PBE+D4 gives Sr2NH in R-3m an average volume per atom of 19.5 Å^3/atom.
revTPSS gives MgSnO2 in #160 (lattice fixed to that of MgZnO2) a theoretical electronic band gap of 0.00 eV.